TiWP2 (Imm2), (013) surface; DFT (r2SCAN); surface energy γ: 2.23 J m-2
Hg3Se2Cl2 (I213), (211) surface; r²SCAN+rVV10; surface energy γ: 0.44 J m-2